Computed values

We ran PBE0 on hafnium germanate in I41/a, #88 and found that its computed least direct gap is 7.16 eV, its computed band gap with spin-orbit coupling is 6.98 eV, its density is 8.46 g/cm³ and its energy above competing phases is -20 meV/atom.
We ran HSE06 on Ba3O9SrTa2 in P63/m, #176 and found that its computed least direct gap is 5.75 eV.
When LiNSr in P42/mmc, #131 is calculated with HSE06, the computed least direct gap is 1.77 eV.
When Cl4Li2Mg in Imma, #74 is calculated with HSE06, the computed least direct gap is 6.87 eV, the density is 2.10 g/cm³ and the energy above competing phases is 5 meV/atom.